Task: estimate the r2SCAN+U result for Zn2Fe3RhO8 [R-3m].
Answer: average self-force constant of Zn 159 N/m, average self-force constant of Fe 240 N/m, average self-force constant of Rh 495 N/m and average self-force constant of O 213 N/m

Task: estimate the r2SCAN+rVV10 result for lithium hydroxide [#129].
Answer: average self-force constant of Li 96 N/m, average self-force constant of O 365 N/m and average self-force constant of H 286 N/m

Task: estimate the r2SCAN meta-GGA result for CdZn₂S₃ [#9].
Answer: average self-force constant of Cd 102 N/m, average self-force constant of Zn 106 N/m and average self-force constant of S 145 N/m

Q: What does r2SCAN meta-GGA give for Na₃NiH₅ [#63]?
A: The average self-force constant of Na is 37 N/m, the average self-force constant of Ni is 321 N/m and the average self-force constant of H is 73 N/m.

Task: estimate the r2SCAN meta-GGA result for Ag₂ZnIn₂S₅ [#8].
Answer: average self-force constant of Ag 46 N/m, average self-force constant of Zn 97 N/m, average self-force constant of In 156 N/m and average self-force constant of S 132 N/m

Task: estimate the r2SCAN meta-GGA result for Cr6GaAl [Pm-3].
Answer: average self-force constant of Cr 117 N/m, average self-force constant of Ga 133 N/m and average self-force constant of Al 146 N/m

Task: estimate the r2SCAN meta-GGA result for BaAgF₄ [#140].
Answer: average self-force constant of Ag 227 N/m, average self-force constant of Ba 117 N/m and average self-force constant of F 79 N/m

Task: estimate the r2SCAN+rVV10 result for Ca₂ZrSe₄ [#55].
Answer: average self-force constant of Ca 74 N/m, average self-force constant of Zr 126 N/m and average self-force constant of Se 98 N/m

Task: estimate the r2SCAN meta-GGA result for A15 vanadium-gallium.
Answer: average self-force constant of V 130 N/m and average self-force constant of Ga 160 N/m

Task: estimate the r2SCAN meta-GGA result for La₂OS₂ [#36].
Answer: average self-force constant of La 146 N/m, average self-force constant of O 103 N/m and average self-force constant of S 94 N/m

Q: What does r2SCAN+U give for MgFeAlO₄ [#91]?
A: The average self-force constant of Mg is 207 N/m, the average self-force constant of Fe is 275 N/m, the average self-force constant of Al is 306 N/m and the average self-force constant of O is 238 N/m.

Q: What does r2SCAN+U give for CsNi₂F₆ [#227]?
A: The average self-force constant of Cs is 22 N/m, the average self-force constant of Ni is 341 N/m and the average self-force constant of F is 99 N/m.